Calculated properties

Formula & Space group & System & Theory & Remark & Result \\
\hline
beta-Si3N4 & P63/m & Se on N's site, charge +2, spin 1/2, on the N site with 3 Si at a mean 1.73 Å, about C3h symmetry & DD-PBE0 on HSE06 geometries & - & net spin on all the N atoms 0.46 electrons; net spin on all the Se atoms 0.53 electrons; net spin on all the Si atoms 0.01 electrons \\
c-Si & - & Sn_{Si}–Cuᵢ pair, M_tot = 0 μ_B at q = +1, M_tot = 1 μ_B at q = 0 & DFT-HSE06 & depends on the cell's size; such barriers missed their lab check, and real ones can be far lower & Marcus capture barrier (electron capture at charge +1) 0.15 eV \\
β-Ga₂O₃ & - & Ca_{Ga}–Gaᵢ pair, charge +1, spin 1/2, on the Ga site with 6 O at a mean 2.00 Å, about C1 symmetry, nucleus: O with 4 Ga at 1.89 to 2.11 Å, 1.89 Å from the atom with the most spin & DD-PBE0 on HSE06 geometries & this charge is never the stable one & isotropic ¹⁷O hyperfine coupling a -74.2 MHz; axial ¹⁷O hyperfine coupling b (A∥ = a + 2b) -10.1 MHz; quadrupole coupling eQVzz/h of ¹⁷O 1.84 MHz; net spin on the atom (in its Voronoi cell) 0.066 electrons \\
monoclinic HfO₂ & P2₁/c & Ba_{Hf}–V_{O} pair, 3-fold Hf-coordinated O site, mean distance 2.08 Å, total magnetic moment 1 μB for q = +1 and 0 μB for q = 0 & DFT-HSE06 & one charge is never the lowest (negative U); from an extrapolated curve; such barriers missed their lab check, and real ones can be far lower & classical capture barrier from the configuration-coordinate curves (electron capture at charge +1) 1.88 eV \\
F-exchanged Ge(111):H (one H per top Ge atom) with 4.8 H per nm² converted to F & - & removal of one surface atom as GeF(g), surface unit cell of 1.25 nm² & rev-vdW-DF2//r²SCAN+rVV10 & not checked against measurements; an upper bound & removal energy (at the easiest site found, with any ligands taken from the surface) 3.73 eV \\
antiparallel bilayer of MgBr₂ on SnSe₂ halfway between AbC AcB and AbC BaC stacking & - & sites labeled bottom to top, uppercase for anions and lowercase for cations, strained to the same lattice parameter & optB86b-vdW & not checked against measurements & electrostatic potential step (vacuum above minus below) 127.1 mV \\
hydroxylated hexagonal La2O3(0001), with 10.0 OH per nm² & - & band of the bend of OH bonded to three La (mixed with the bend of OH bonded to Hf and two La; the 3rd highest in wavenumber of 3 such; 6 modes per cell) at the reacting site after the step O-H* + HfCl4 → O-HfCl3* + HCl, 1.2 nm² cell & r²SCAN+rVV10 & such values missed their lab check in r2SCAN+rVV10; one of several forms of this termination; the product may have lower forms; less sure, as it couples to atoms that were held & harmonic wavenumber of the band's lowest mode 487 cm-1; harmonic wavenumber of the band's highest mode 543 cm-1; harmonic wavenumber (as seen by a field normal to the surface) 533 cm-1; harmonic wavenumber (as seen by a field parallel to the surface) 499 cm-1 \\
zinc-blende GaAs & - & Ga_{As}–Si_{As} pair, charge +1, spin 1, about Cs symmetry, nucleus: Ga with 3 Ga at 2.55 to 2.59 Å, part of the defect and with the most spin & DFT-HSE06 & the ground state is unsure; the isotropic part lacks core polarization & principal ⁶⁹Ga hyperfine value (smallest in size) -101 MHz; principal ⁶⁹Ga hyperfine value (middle in size) -114 MHz; principal ⁶⁹Ga hyperfine value (largest in size) -232 MHz \\